methylated a-SiO2 (SiOCH model) with 2.8 Si-CH3 and 1.4 OH per nm², bis(acetylacetonato)dicarbonylruthenium adsorbed, A = 1.45 nm² per cell
functional: optB88-vdW//r2SCAN+rVV10
remark: not checked against measurements; one patch of a glass that a learned potential made; the slab may have a lower form
adsorption energy of the intact molecule, negative when bound: -1.36 eV

5-layer stack of BN in Ab Bc Cb Ac Ca stacking, stacking sequence read from the bottom up, capital letters denote anions
functional: HSE06 on r2SCAN+rVV10 geometries
remark: not checked against measurements
change in average atomic-site electrostatic potential from layer 1 to layer 2 (numbered from the bottom up): 132.1 mV
change in average atomic-site electrostatic potential from layer 2 to layer 3 (numbered from the bottom up): 0.9 mV
change in average atomic-site electrostatic potential from layer 3 to layer 4 (numbered from the bottom up): -115.9 mV
change in average atomic-site electrostatic potential from layer 4 to layer 5 (numbered from the bottom up): -22.4 mV

gas-phase electron-impact dissociative ionization Ni(CO)2 + e⁻ → CO⁺ + Ni(CO) + 2e⁻
functional: CCSD(T)//ωB97X-D3(BJ)
remark: not checked against measurements
thermochemical onset at 0 K: 15.84 eV

amorphous Ga-Zn oxide (Ga:Zn = 1:2), Zn atom (bonded to 4 O; 3.51 Å from the defect) at an O vacancy holding one H (charge -1; as H on metal; the missing O was bonded to 2 Ga and 1 Zn; nearest metals Zn at 1.6 Å, Ga at 1.8 Å, Zn at 3.0 Å, Ga at 3.2 Å and Zn at 3.3 Å)
functional: r2SCAN
remark: such values missed their lab check; a learned potential made the glass; metals trap two of the electrons, and in HSE06 such forms are almost never as stable as charge +1; the sign means little, as η is near 1
C_Q (e²qQ/h) of ⁶⁷Zn: 22.4 MHz
ηQ: 1

isolated neutral Mg–Br atom pair, zero of energy at infinitely separated atoms, lowest electronic state obtained
functional: scalar-relativistic MP2
remark: not checked against measurements
interaction potential at an internuclear distance of 2 Å: -2.082 eV
interaction potential at an internuclear distance of 2.2 Å: -2.881 eV

AlIr [Pm-3m], glide by [001] on the (110) slip plane, 3% tensile strain normal to the plane, including the work done against the constant normal stress
functional: r2SCAN
length of the slip vector, b: 2.994 Å

copper (Cu) [Fm-3m], stretched along [210], otherwise unconstrained
functional: PBEsol
true stress σ at a tensile strain of 10%: 5.45 GPa

amorphous 1:2:1 indium-gallium-zinc oxide, Ga atom (bonded to 4 O; 3.81 Å from the defect) at interstitial H (charge -1; as H on metal; nearest metals In at 1.8 Å, In at 2.6 Å, In at 3.2 Å, In at 3.4 Å and Ga at 3.4 Å)
functional: LAK on r2SCAN geometries
remark: such values missed their lab check; a learned potential made the glass; usually not the lowest form at this charge
⁷¹Ga NMR quadrupolar coupling parameter C_Q: 12.2 MHz

isolated neutral Si–Fe atom pair, screened-to-unscreened ratio of the internuclear potential, for the lowest state found
functional: scalar-relativistic r2SCAN
remark: not checked against measurements
ratio of the interatomic potential to the unscreened nuclear Coulomb repulsion at 0.2 Å: 0.267
ratio of the interatomic potential to the unscreened nuclear Coulomb repulsion at 0.25 Å: 0.214
ratio of the interatomic potential to the unscreened nuclear Coulomb repulsion at 0.3 Å: 0.168
ratio of the interatomic potential to the unscreened nuclear Coulomb repulsion at 0.35 Å: 0.132
ratio of the interatomic potential to the unscreened nuclear Coulomb repulsion at 0.4 Å: 0.106
ratio of the interatomic potential to the unscreened nuclear Coulomb repulsion at 0.45 Å: 0.0857

V_O defect in a stack of a-HfO2 sandwiched between W(110) electrodes, 4-fold Hf-coordinated site in a-HfO2, 5.8 Å from the electrode's outermost plane at interface 1, 8.8×10¹³ cm⁻²
functional: HSE06
remark: one site in one model
formal charge state of the defect at the electrode's EF: 0.00 e
minimum Hf-Hf distance across the vacant site: 3.15 Å

Re3B [Cmcm], geometry optimized at the r²SCAN level, axis convention a < c < b
functional: HSE06 + Boltzmann transport with a constant mean free path
remark: not checked against measurements
orbital magnetoresistance with the field perpendicular to the current (three-axis average, field × mean free path = 100 T nm): 2.2 %
orbital magnetoresistance with the field perpendicular to the current (three-axis average, field × mean free path = 1000 T nm): 38 %
longitudinal orbital MR (three-axis average, field × mean free path = 100 T nm): 1.2 %
longitudinal orbital MR (three-axis average, field × mean free path = 1000 T nm): 17 %

gas-phase dissociation InMe2F → InMe2 + F
functional: B2GP-PLYP-D3(BJ)//ωB97X-D3(BJ)
remark: not checked against measurements
bond dissociation energy (BDE) at 0 K: 5.19 eV

CoSi2 [Fm-3m], free-standing 3.99 nm thick (111) film, 39 atomic layers, both faces Si-terminated and cut 0.77 Å above the next Co layer, 300 K, current along [1-21]
functional: r2SCAN
remark: not checked against measurements
conductance per unit width in the ballistic limit: 38.8 G₀/nm
ballistic conductance per unit cross-sectional area: 0.754 ×10¹⁵ S/m²
conductance per unit cross section relative to bulk in the ballistic limit: 0.929
(σ/τ)/(σ/τ)_bulk at equal constant τ: 0.782

gaseous AlMe(NMe2), name: (dimethylamido)(methyl)aluminium
functional: ωB97X-D3(BJ)
Hirshfeld charge on Al: 0.36 e
Hirshfeld fragment charge of the CH3 ligand: -0.17 e
dimethylamido ligand charge (Hirshfeld): -0.19 e
Hirshfeld Nα − Nβ for the Al atom: 0.80
net Hirshfeld spin population (α − β) on Me: 0.12
Hirshfeld spin pop. on NMe2: 0.08

second transition state for Al–N bond cleavage in Al(OH)2(H2O)-NHAl(OH)2(H2O) (AlN cluster model) by HF in aqueous solution, 3 further explicit waters, etchant at 1 mol/L, a path on which the metal first binds the new group; at this point: Al-N breaks
functional: ωB97M-V/SMD//B3LYP-D4
WBI of the Al–N bond to the leaving group: 0.10
IAO charge on the central Al atom: 1.56 e
intrinsic atomic orbital (IAO) charge of the departing nitrogen: -1.08 e

dititanium nitride (Ti2N) [P42/mnm], W_i
functional: optB86b-vdW on r2SCAN geometries
remark: not checked against measurements; it pushes an atom of Ti off its site
E_sol(W) vs. bulk W: 5.91 eV